Relaxed structures from a DFT study of HCl adsorbed on Al/Ir-terminated IrAl(110) precovered with 7.8 Cl per nm²

They can include metastable forms and reference structures, such as a clean host or a free molecule. Learned potentials proposed many of the starting structures, and made any amorphous part.

A slab (Al32Cl9HIr32), relaxed in rev-vdW-DF2 with the first 32 atoms held:
74
Lattice="10.4141 0 0 -3.4714 9.8185 0 0 0 25" pbc="T T F"
Ir 0.868 1.227 6
Al 3.471 1.227 6
Ir 6.075 1.227 6
Al 8.678 1.227 6
Al 0 3.682 6
Ir 2.603 3.682 6
Al 5.207 3.682 6
Ir 7.81 3.682 6
Ir -0.868 6.136 6
Al 1.736 6.136 6
Ir 4.339 6.136 6
Al 6.943 6.136 6
Al -1.736 8.591 6
Ir 0.868 8.591 6
Al 3.471 8.591 6
Ir 6.075 8.591 6
Al 0 0 8.126
Ir 2.603 0 8.126
Al 5.207 0 8.126
Ir 7.81 0 8.126
Ir -0.868 2.455 8.126
Al 1.736 2.455 8.126
Ir 4.339 2.455 8.126
Al 6.943 2.455 8.126
Al -1.736 4.909 8.126
Ir 0.868 4.909 8.126
Al 3.471 4.909 8.126
Ir 6.075 4.909 8.126
Ir -2.603 7.364 8.126
Al 0 7.364 8.126
Ir 2.603 7.364 8.126
Al 5.207 7.364 8.126
Ir 0.856 1.236 10.226
Al 3.471 1.227 10.236
Ir 6.087 1.218 10.228
Al 8.678 1.228 10.239
Al 0.001 3.683 10.237
Ir 2.615 3.674 10.224
Al 5.207 3.682 10.236
Ir 7.8 3.689 10.225
Ir -0.857 6.129 10.227
Al 1.735 6.136 10.238
Ir 4.327 6.145 10.226
Al 6.944 6.136 10.236
Al -1.735 8.591 10.237
Ir 0.857 8.599 10.225
Al 3.47 8.592 10.239
Ir 6.086 8.584 10.223
Ir 7.721 0.064 12.234
Ir -0.771 2.389 12.229
Ir 4.241 2.525 12.224
Ir 6.173 4.838 12.226
Ir 0.773 4.977 12.23
Ir 2.697 7.296 12.23
Ir 7.714 7.433 12.228
Ir -0.768 9.75 12.226
Al 0.006 0.003 12.62
Al 5.21 0.001 12.649
Al 1.736 2.455 12.647
Al 6.943 2.452 12.647
Al -1.736 4.908 12.637
Al 0 7.364 12.636
Al 5.206 7.355 12.607
Al 3.471 4.909 12.651
Cl 1.712 0.643 14.43
Cl 5.23 1.829 14.422
Cl 8.652 3.082 14.436
Cl 1.759 4.282 14.439
Cl 5.171 5.538 14.428
Cl -1.702 6.732 14.43
Cl 1.723 8.009 14.439
Cl 5.23 9.2 14.457
H 7.645 0.425 16.385
Cl 7.075 0.979 17.412

A slab (Al32Cl9HIr32), relaxed in rev-vdW-DF2 with the first 32 atoms held:
74
Lattice="10.4141 0 0 -3.4714 9.8185 0 0 0 25" pbc="T T F"
Ir 0.868 1.227 6
Al 3.471 1.227 6
Ir 6.075 1.227 6
Al 8.678 1.227 6
Al 0 3.682 6
Ir 2.603 3.682 6
Al 5.207 3.682 6
Ir 7.81 3.682 6
Ir -0.868 6.136 6
Al 1.736 6.136 6
Ir 4.339 6.136 6
Al 6.943 6.136 6
Al -1.736 8.591 6
Ir 0.868 8.591 6
Al 3.471 8.591 6
Ir 6.075 8.591 6
Al 0 0 8.126
Ir 2.603 0 8.126
Al 5.207 0 8.126
Ir 7.81 0 8.126
Ir -0.868 2.455 8.126
Al 1.736 2.455 8.126
Ir 4.339 2.455 8.126
Al 6.943 2.455 8.126
Al -1.736 4.909 8.126
Ir 0.868 4.909 8.126
Al 3.471 4.909 8.126
Ir 6.075 4.909 8.126
Ir -2.603 7.364 8.126
Al 0 7.364 8.126
Ir 2.603 7.364 8.126
Al 5.207 7.364 8.126
Ir 0.855 1.237 10.228
Al 3.471 1.227 10.236
Ir 6.088 1.217 10.225
Al 8.68 1.226 10.239
Al -0.001 3.683 10.238
Ir 2.614 3.674 10.226
Al 5.206 3.683 10.236
Ir 7.8 3.69 10.222
Ir -0.858 6.129 10.225
Al 1.735 6.138 10.236
Ir 4.329 6.144 10.226
Al 6.943 6.137 10.238
Al -1.735 8.591 10.237
Ir 0.857 8.6 10.226
Al 3.472 8.59 10.238
Ir 6.086 8.583 10.224
Ir 7.716 0.064 12.231
Ir -0.779 2.395 12.235
Ir 4.243 2.521 12.224
Ir 6.174 4.842 12.229
Ir 0.768 4.983 12.226
Ir 2.7 7.296 12.229
Ir 7.712 7.435 12.227
Ir -0.771 9.751 12.226
Al -0.001 0.004 12.637
Al 1.734 2.457 12.63
Al 6.935 2.451 12.586
Al 3.474 4.909 12.626
Al 1.734 9.815 12.647
Al -1.736 4.911 12.655
Al -0.003 7.365 12.657
Al 5.207 7.363 12.656
Cl 1.697 0.635 14.429
Cl 5.244 1.809 14.424
Cl 1.784 4.273 14.421
Cl 5.193 5.553 14.433
Cl -1.717 6.753 14.433
Cl 1.702 7.983 14.437
Cl 5.223 9.185 14.441
Cl 8.712 3.113 14.467
H -0.566 4.32 16.441
Cl -0.304 5.123 17.423

A slab (Al32Cl9HIr32), relaxed in rev-vdW-DF2 with the first 32 atoms held:
74
Lattice="10.4141 0 0 -3.4714 9.8185 0 0 0 25" pbc="T T F"
Ir 0.868 1.227 6
Al 3.471 1.227 6
Ir 6.075 1.227 6
Al 8.678 1.227 6
Al 0 3.682 6
Ir 2.603 3.682 6
Al 5.207 3.682 6
Ir 7.81 3.682 6
Ir -0.868 6.136 6
Al 1.736 6.136 6
Ir 4.339 6.136 6
Al 6.943 6.136 6
Al -1.736 8.591 6
Ir 0.868 8.591 6
Al 3.471 8.591 6
Ir 6.075 8.591 6
Al 0 0 8.126
Ir 2.603 0 8.126
Al 5.207 0 8.126
Ir 7.81 0 8.126
Ir -0.868 2.455 8.126
Al 1.736 2.455 8.126
Ir 4.339 2.455 8.126
Al 6.943 2.455 8.126
Al -1.736 4.909 8.126
Ir 0.868 4.909 8.126
Al 3.471 4.909 8.126
Ir 6.075 4.909 8.126
Ir -2.603 7.364 8.126
Al 0 7.364 8.126
Ir 2.603 7.364 8.126
Al 5.207 7.364 8.126
Ir 0.855 1.238 10.225
Al 3.471 1.227 10.236
Ir 6.088 1.218 10.228
Al 8.676 1.23 10.238
Al -0.001 3.683 10.237
Ir 2.614 3.672 10.225
Al 5.207 3.681 10.237
Ir 7.798 3.691 10.225
Ir -0.859 6.129 10.229
Al 1.735 6.136 10.236
Ir 4.329 6.144 10.224
Al 6.94 6.137 10.239
Al -1.736 8.589 10.236
Ir 0.858 8.598 10.226
Al 3.474 8.59 10.239
Ir 6.084 8.583 10.22
Ir 7.724 0.06 12.234
Ir -0.775 2.393 12.232
Ir 4.24 2.519 12.226
Ir 6.169 4.839 12.23
Ir 0.774 4.976 12.227
Ir 2.706 7.291 12.226
Ir 7.702 7.433 12.229
Ir -0.772 9.748 12.224
Al 0.006 0.005 12.556
Al 6.943 2.452 12.645
Al -1.736 4.912 12.637
Al 3.473 4.906 12.624
Al 0.001 7.364 12.644
Al 1.737 9.813 12.625
Al 1.736 2.455 12.66
Al 5.205 7.365 12.712
Cl 1.698 0.648 14.421
Cl 5.241 1.809 14.427
Cl 8.648 3.071 14.439
Cl 1.763 4.277 14.435
Cl 5.205 5.541 14.448
Cl -1.709 6.704 14.419
Cl 1.684 7.978 14.425
Cl 5.111 9.135 14.484
H 6.709 8.74 16.414
Cl 7.383 8.441 17.479

A slab (Al32Cl9HIr32), relaxed in rev-vdW-DF2 with the first 32 atoms held:
74
Lattice="10.4141 0 0 -3.4714 9.8185 0 0 0 25" pbc="T T F"
Ir 0.868 1.227 6
Al 3.471 1.227 6
Ir 6.075 1.227 6
Al 8.678 1.227 6
Al 0 3.682 6
Ir 2.603 3.682 6
Al 5.207 3.682 6
Ir 7.81 3.682 6
Ir -0.868 6.136 6
Al 1.736 6.136 6
Ir 4.339 6.136 6
Al 6.943 6.136 6
Al -1.736 8.591 6
Ir 0.868 8.591 6
Al 3.471 8.591 6
Ir 6.075 8.591 6
Al 0 0 8.126
Ir 2.603 0 8.126
Al 5.207 0 8.126
Ir 7.81 0 8.126
Ir -0.868 2.455 8.126
Al 1.736 2.455 8.126
Ir 4.339 2.455 8.126
Al 6.943 2.455 8.126
Al -1.736 4.909 8.126
Ir 0.868 4.909 8.126
Al 3.471 4.909 8.126
Ir 6.075 4.909 8.126
Ir -2.603 7.364 8.126
Al 0 7.364 8.126
Ir 2.603 7.364 8.126
Al 5.207 7.364 8.126
Ir 0.856 1.238 10.224
Al 3.472 1.226 10.235
Ir 6.089 1.218 10.228
Al 8.677 1.23 10.238
Al 0 3.683 10.238
Ir 2.615 3.672 10.225
Al 5.207 3.681 10.237
Ir 7.798 3.69 10.225
Ir -0.858 6.129 10.229
Al 1.736 6.135 10.236
Ir 4.33 6.144 10.224
Al 6.94 6.136 10.239
Al -1.735 8.588 10.236
Ir 0.859 8.598 10.226
Al 3.474 8.589 10.239
Ir 6.085 8.583 10.22
Ir 7.725 0.06 12.234
Ir -0.774 2.393 12.232
Ir 4.242 2.519 12.226
Ir 6.17 4.839 12.23
Ir 0.774 4.976 12.227
Ir 2.707 7.29 12.226
Ir 7.703 7.432 12.23
Ir -0.77 9.748 12.223
Al 0.008 0.005 12.552
Al 6.944 2.451 12.644
Al -1.735 4.912 12.639
Al 3.474 4.906 12.626
Al 0.002 7.364 12.645
Al 1.738 9.813 12.625
Al 1.737 2.455 12.661
Al 5.206 7.365 12.713
Cl 1.703 0.654 14.419
Cl 5.243 1.807 14.426
Cl 8.651 3.072 14.44
Cl 1.765 4.279 14.436
Cl 5.205 5.538 14.449
Cl -1.709 6.705 14.421
Cl 1.685 7.977 14.425
Cl 5.111 9.132 14.484
H 6.714 8.79 16.413
Cl -3.007 8.515 17.472
